DFT results

r2SCAN gives interstitial H near the GeO₂/Ge(110) interface (host a-GeO₂, depth from interface 2: 1.3 Å, bonded neighbors: 1 O at q = +1, 1 O at q = -1) (remark: one site in one model; one charge is only metastable; its rebonding leaves an atom further out short of a bond; the H stays a proton, with its electrons on the stack's own atoms; its depth differs with its charge; the same calculation in HSE06 missed its lab check) a transition level above valence band of Ge (0/-1) of 0.30 eV.